Computed values

PBEsol ΔSCF on r2SCAN+rVV10 geometries predicts that a surface Hf atom (bonded to 6 O, and to 2 F of the adsorbate; 1.3 Å below the adsorbate-free surface's top heavy atom) beside the adsorbed product of the step MoF6 → MoF5* + F* on bare monoclinic HfO2(-111) (coverage 0.76 per nm²) (remark: its lab check passed, but had no case like this; its calibration, in a metal, may not carry over; the product may have lower forms; less sure for a transition metal in a compound) has a core-level Hf 4f7/2 binding energy (from the vacuum level of the adsorbate-free surface, calibrated to one measured line) of 21.49 eV.
r2SCAN ΔSCF on r2SCAN+rVV10 geometries gives a Hf atom (in C8H21HfN2O; bonded to O and 2 N, and to 2 O of the surface) of the adsorbed product of the step O-Hf(NEt2)3* + H2O → O-Hf(NEt2)2(OH)* + HNEt2 (earlier: Hf(NEt2)4 binds at O-H and loses NEt2 as HNEt2) on hydroxylated α-cristobalite SiO<sub>2</sub>(101) (single silanols, 4.9 OH/nm²) (coverage 0.61 × 10¹⁴ cm⁻²) (remark: its lab check passed, but had no case like this; its calibration, in a metal, may not carry over; the product may have lower forms; less sure for a transition metal in a compound) a core-level Hf 4f7/2 binding energy (from the vacuum level of the adsorbate-free surface, calibrated to one measured line) of 21.09 eV.
r2SCAN ΔSCF on r2SCAN+rVV10 geometries gives a Hf atom (bonded to 4 F, and to N of the surface) of intact adsorbed HfF4 on β-Si3N4(0001) with 6.0 NH2 and 6.0 NH per nm² (coverage 0.67 per nm²) (remark: its lab check passed, but had no case like this; its calibration, in a metal, may not carry over; less sure, as electrons probably drifted into a level that the hole pulls down; less sure for a transition metal in a compound) a core-level Hf 4f7/2 binding energy (from the vacuum level of the adsorbate-free surface, calibrated to one measured line) of 21.62 eV.
RPBE ΔSCF on r2SCAN+rVV10 geometries predicts that a Hf atom (in Cl3Hf; bonded to 3 Cl, and to N of the surface) of the adsorbed product of the step HfCl4 → HfCl3* + Cl* on clean TiN(100) slab (coverage 0.86 × 10¹⁴ cm⁻²) (remark: its lab check passed, but had no case like this; the program warned about the relaxation's electronic state; its calibration, in a metal, may not carry over; the product may have lower forms; less sure for a transition metal in a compound) has a core-level Hf 4f7/2 binding energy (from the Fermi level, calibrated to one measured line) of 15.79 eV.